Simulation summary

r2SCAN with HSE06 band edges run on cubic SrTiO₃, Pt interstitial (Ptᵢ), growth conditions chosen to minimise the dopant's formation energy, Pt chemical potential 0 eV referenced to the element (remark: a lower state may be missing; not checked against measurements) finished: formation energy with Fermi level at valence band top (charge +4) = -1.17 eV, formation energy with Fermi level at valence band top (charge +3) = -0.60 eV, formation energy with Fermi level at valence band top (charge +2) = 0.04 eV, formation energy with Fermi level in mid gap = 3.37 eV
r2SCAN with HSE06 band edges run on ordered AlSb₀.₁₂₅As₀.₈₇₅ in F4̄3m, No. 216, W interstitial (Wᵢ), ordered alloy, at the chemical-potential limit that minimizes the defect formation energy, μ_W = 0 eV referenced to the element (remark: a lower state may be missing; an unsure finite-size correction; not checked against measurements) finished: formation energy with Fermi level at valence band top (charge +3) = 2.90 eV